We ran GGA-PBEsol on BaAg2Pb [R-3m, No. 166] and found that its DOS near EF (about ±0.2 eV) is 0.310 states/eV per atom and its ⟨vF⟩ is 6.776 10⁵ m/s.
When CrCo3 [R-3m, No. 166] is calculated with vdW-DF, the DOS near EF (about ±0.2 eV) is 1.489 states/eV per atom, the ⟨vF⟩ is 2.592 10⁵ m/s, the electron spin polarization in an energy window around EF is -26.45 % and the largest atomic spin magnetic moment is 1.562 Bohr magnetons.
We ran r2SCAN+rVV10 on CoNi2Ge6 [I4/mmm, No. 139] and found that its DOS near EF (about ±0.2 eV) is 0.293 states/eV per atom.
We ran DFT-LDA on TaAlF5 [Immm] and found that its DOS near EF (about ±0.2 eV) is 0.833 states/eV per atom.